Calculated properties

L12 Pd$_{3}$Fe (space group Pm$\bar{3}$m, No. 221), (111) slab, film 4.4 angstroms in thickness by GGA-PBEsol -> workfunction 5.14 eV
CoPt intermetallic, (11-20) film, around 8 Å thick, {110} surface in the parent cubic setting by GGA-PBE -> workfunction 4.85 eV
Mg$_{3}$Sn intermetallic (space group Pm$\bar{3}$m, No. 221), (111) slab, film 7.7 angstroms in thickness by revPBE+D3(BJ) -> workfunction 4.02 eV
LaRu2Si2 (space group I4/mmm), (101) surface, 7.8 Å film by GGA-PBE -> workfunction 4.53 eV
hexagonal close-packed Re, (0001) slab, film 11.1 angstroms in thickness by GGA-PBEsol -> workfunction 5.04 eV; vs experimental value: work function = 5.5 eV ((0001) face, highest value quoted for this orientation)
ScNbSi2 (space group Pmc21), (010) surface, 15.6 Å film by r2SCAN meta-GGA -> workfunction 3.76 eV
NiCu$_{2}$ intermetallic (space group Immm, No. 71), (010) slab, film 7.0 angstroms in thickness by GGA-PBEsol -> workfunction 4.87 eV
PdAuSn$_{8}$ intermetallic (space group C222, No. 21), (100) slab, film 9.9 angstroms in thickness by DFT-LDA -> workfunction 4.38 eV
InAl$_{2}$ intermetallic (space group P$\bar{3}$m1, No. 164), (10$\bar{1}$0) slab, film 13.3 angstroms in thickness by PBE+D3(BJ) -> workfunction 3.95 eV
Hf$_{2}$TeSe$_{3}$ (space group P$\bar{3}$m1, No. 164), sheet, N = 2 layers by DFT-LDA -> workfunction 5.28 eV
CoAl4 (space group I4/m), (001) surface, 5.7 Å film by DFT-LDA -> workfunction 4.64 eV
Tc (space group Fm$\bar{3}$m, No. 225), (001) slab, film 7.7 angstroms in thickness by PBE+rVV10L -> workfunction 4.54 eV; vs experimental value: Tc (P63/mmc): work function = 4.88 eV (polycrystal)